Calculated properties

The boron–zirconium complex (BAl–ZrAl) in wurtzite AlN (C1 geometry, q = +1) was studied in r²SCAN (remark: the structure may be metastable in r2SCAN; the defect has a further local mode, which wasn't calculated), where its mean distance from B to 3 N neighbours (for the defect's B) equals 1.658 Å and its net spin moment equals 0 μB.